{"compound": "ReB2", "space_group": "P63/mmc", "system": "at 8 GPa", "method": "r²SCAN", "near-Fermi-level density of states (DOS, window half-width ≈ 0.4 eV) [states/eV per atom]": 0.334}
{"compound": "IrCoNi2Si8", "space_group": "P2/m", "method": "GGA-PBE", "near-Fermi-level density of states (DOS, window half-width ≈ 0.4 eV) [states/eV per atom]": 0.231}
{"compound": "VCo2NiSi2", "space_group": "P2_1/m", "system": "uniaxially strained by -0.5% along [001]", "method": "LAK", "near-Fermi-level density of states (DOS, window half-width ≈ 0.4 eV) [states/eV per atom]": 0.751}
{"compound": "Zr5CuPb3", "space_group": "P6_3/mcm", "system": "+1% biaxial strain parallel to (0001)", "method": "GGA-PBE", "near-Fermi-level density of states (DOS, window half-width ≈ 0.4 eV) [states/eV per atom]": 0.793, "E(ε) − E(0) [meV atom⁻¹]": 3.210, "mean in-plane normal stress in the tension-positive convention [GPa]": 2.217}